We ran AM05 on Cs4TiSnCl12 (space group P4/mmm, tetragonal) (remark: doubtful) and found that its hole eff. mass (directional harmonic avg.) is 2.371 m_0. When 3C-SiC (space group F-43m) (-3% biaxial strain in the (001) plane, other dimensions held) is calculated with SCAN, the total energy per atom referenced to zero strain is 33.78 meV/atom and the ⟨σ_∥⟩ (tension positive) is -18.33 GPa. When CuO (space group P42/mmc) (+1.6% biaxial strain in the (001) plane, other dimensions held) is calculated with r2SCAN meta-GGA (remark: doubtful), the total energy per atom referenced to zero strain is 4.606 meV/atom. We ran r²SCAN+rVV10 on a two-dimensional crystal of TaTeSe (uniaxial ΔL/L_0 = +2.4% along the in-plane direction orthogonal to a shortest lattice vector) and found that its vacuum work function is 5.21 eV. When Cd4HfSnO8 (space group P2/m) is calculated with DFT (PBEsol), the conduction-band effective mass is 0.18 m_0. When GdVB4 (space group Pbam, orthorhombic) is calculated with PBE+U, the maximum local spin moment is 6.870 μ_B. When SiGe (space group R-3m, rhombohedral) (+1.5% equibiaxial strain in (0001)) is calculated with Tersoff (force field), the total energy per atom referenced to zero strain is 5.829 meV/atom and the ⟨σ_∥⟩ (tension positive) is 2.865 GPa. When CoNiAl2 (space group Imm2) is calculated with MS2, the average DOS within approximately ±0.4 eV of the Fermi level is 0.291 states/eV per atom, the near-E_F spin polarization is 18.85 % and the maximum local spin moment is 1.026 μ_B.